First-principles data

- Hf₂LaKO₆ [Amm2]: MACE-MPA-0 (machine-learned potential) lowest zone-centre optic mode frequency (negative when imaginary) -30.77 cm-1
- wurtz-stannite Cu₂MgSiSe₄, uniaxial [010] strain of +1%, laterally clamped: DFT-r2SCAN CBM effective mass 0.17 m_e
- alpha-plumbous oxide, +4.5% shear deformation between [100] and [001]: DFT-HSE06 theoretical E_gap 1.9 eV; vs expt.: unstrained PbO (α-PbO litharge, tetragonal, P4/nmm): band gap = 1.92 eV
- In₃Nb₅ [Cmmm]: DFT-HSE06 E_f -0.1 eV per atom
- In₂Mg₂O₅ [P6₃/mmc]: WC (remark: doubtful) directional harmonic mean hole mass ⟨1/m_h*⟩⁻¹ 3.609 m_e
- HfZr3O8 [I-42m]: TPSS theoretical minimum direct band gap 4.256 eV
- Ga₄HgAs₄Se [R3m], +3.6% [11̄00] uniaxial strain: DFT-PBEsol average volume per atom 24 A^3/atom
- Y2AuCu [Pmc21], on the lattice of La2AuCu: BLYP electronic DOS in a window of about ±0.2 eV centered on the Fermi energy 0.943 states/eV per atom
- MgCdSeTe [R3m], +1% biaxial strain in the (10-10) plane: DFT-HSE06 theoretical minimum direct band gap 1.697 eV, energy difference ΔE with respect to the unstrained lattice 1.151 meV/atom, average of the two in-plane principal stresses (tension taken as positive) 0.662 GPa
- Sc2SSeTe [Pm]: MVS directional harmonic mean hole mass ⟨1/m_h*⟩⁻¹ 0.439 m_e
- B₂Al₂NP₃ [P3m1], -0.5% [112̄0] uniaxial strain: DFT-r2SCAN electronic DOS in a window of about ±0.2 eV centered on the Fermi energy 0.049 states/eV per atom, energy difference ΔE with respect to the unstrained lattice 0.316 meV/atom, uniaxial stress (tension positive) -1.266 GPa
- Sn₃Cd₃Se₄Te₂ [C2/m]: PET-OMAD-S (machine-learned potential) average volume per atom 26 A^3/atom
- PbGeSi [P-3m1]: rMS-RPBEl (remark: doubtful: it includes the strain energy of another functional's geometry) E_f 0.2 eV per atom
- Tl2TiFCl4 [P4/mmm]: DFT (LDA) (remark: doubtful: it includes the strain energy of another functional's geometry) E_f -1.8 eV per atom
- WMn4Al [F-43m]: DFT-HSE06 (remark: doubtful; without LO-TO splitting) highest optical phonon frequency at Γ 434 cm-1
- CaBPO5 [P3221]: DFT-HSE06 strong-absorption onset (α = 10 μm⁻¹) 9.072 eV, spectral reflectance at 589 nm 5.794 %, optical constant n at 589 nm 1.634, optical constant k at λ = 589 nm 0.000, optical constant n at 193 nm 1.763, optical constant k at λ = 193 nm 0.000